DFT results

## YIr$_3$Ga$_2$ (No. 191), (11-21) facet, YIr$_2$Ga$_2$ termination above Ir and, on the other side, Ir termination above YIr$_2$Ga$_2$
r2SCAN meta-GGA results
average surface energy: 1.70 J m⁻²
average tensile surface stress (τ$_{11}$ + τ$_{22}$)/2: 1.9 N/m

## BaMn3(P2O7)2 (P21/c), (100) surface, ending in half a plane of MnO2 over O, from the bulk band edges
HSE06 hybrid DFT results
ionization potential (IP): 7.74 eV

## TbRhSn (No. 189), neutral Rh vacancy, Wyckoff position 2d (1/3, 2/3, 0.5), Rh-rich conditions
r2SCAN meta-GGA results
formation energy: 1.70 eV

## Ge, interstitial vanadium diffusion, singly positive, unpaired electrons: 4
r2SCAN meta-GGA results
migration energy E$_m$ for 3D transport: 0.66 eV

## Sc$_{0.35}$Ga$_{0.65}$TaO$_4$ (No. 13), statistically disordered mixed crystal
r2SCAN meta-GGA results
average volume per atom: 11.0 Å³ per atom

## VSiF$_6$ (No. 148), (01-12) facet, F termination above 2 F
r2SCAN+U results
local moment on the vanadium atoms nearest the surface: 2.27 Bohr magnetons

## CaBr$_2$·6H$_2$O (No. 150), Cl incorporated on the O sublattice, at (0.3, 0, 0) on a 3e lattice site
HSE06 hybrid DFT results
transition level ε(+/−) measured from the VBM: 2.13 eV
transition level ε(+/−) measured down from the CBM: 3.24 eV

## chalcopyrite-type ZnSnSb$_2$, Sb on the Zn site
r2SCAN+rVV10 with HSE06 band edges results
remark: further charges may be stable
unpaired electron number in the q = +2 state: 1
unpaired electron number in the q = +1 state: 0.00

## Ba$_5$Mo$_2$O$_{10}$ (No. 9), (010) facet, half a layer of Ba$_4$O$_2$ termination above O
r2SCAN+U results
direction-averaged surface stress (tensile positive): 0.6 N/m

## CaMg(AsO$_4$)F (No. 15), Li incorporated on the Mg sublattice
r2SCAN with HSE06 band edges results
ZPL energy for electron capture by the 0 charge state: 4.49 eV
structural relaxation energy after a defect of charge 0 captures an electron: 1.60 eV
mean phonon energy of the q → q − 1 electron-capture transition with q = 0: 61 meV
lower-bound Huang-Rhys factor for capture of an electron by the defect with charge 0: 26.0
classical electron capture barrier for charge state 0: 1.30 eV
vertical emission energy for radiative electron capture by the 0 state: 2.88 eV

## Sr2SnS4 (Ama2), Sn on S's site, site 8c at 0.05 0.27 0.16
r2SCAN+rVV10 with HSE06 band edges results
zero-phonon line (ZPL) for hole capture at q = 0: 2.02 eV
reorganization energy for hole capture by the q = 0 defect: 0.66 eV
mean phonon energy of the q → q + 1 hole-capture transition with q = 0: 22 meV
crossing-point barrier for nonradiative multiphonon hole capture by the center in charge state 0: 0.71 eV
vertical emission energy for radiative hole capture by the 0 state: 1.37 eV
free-to-bound emission linewidth at 300 K (hole capture in charge state 0): 0.45 eV

## Ca$_2$PdPtZn (No. 44), (110) facet, Zn termination above Ca and, on the other side, Ca termination above PdPt
r2SCAN meta-GGA results
average surface energy: 1.04 J m⁻²
average tensile surface stress (τ$_{11}$ + τ$_{22}$)/2: 1.3 N/m

## AgInP$_2$Se$_6$ (No. 163), Cl incorporated on the Se sublattice
HSE06 hybrid DFT results
transition level ε(+/−) measured from the VBM: 0.92 eV
transition level ε(+/−) measured down from the CBM: 0.52 eV

## Si, Hf$_{\mathrm{i}}$ migration, net charge 0, unpaired electrons: 2
r2SCAN meta-GGA results
remark: If the spin changes on the way, to 0 unpaired electrons, the barrier in HSE06 could be as low as 2.17 eV
migration energy E$_m$ for 3D transport: 2.26 eV

## NiPd4 (I4/mmm), neutral Pd vacancy, site 4e at 0 0 0.2, Pd-rich
r2SCAN meta-GGA results
unrelaxed formation energy E$_f$: 1.40 eV
total magnetic moment change ΔM: 0.2 Bohr magnetons

## ScGa3N4 (Cm), Ga vacancy, site 2a at 0.5 0 0.49
r2SCAN with HSE06 band edges results
remark: further charges may be stable
unpaired electron number in the q = +3 state: 0.00
unpaired electron number in the q = +2 state: 1
unpaired electron number in the q = +1 state: 0.00
unpaired electron number in the q = -1 state: 2
unpaired electron number in the q = -2 state: 1
unpaired electron number in the q = -3 state: 0.00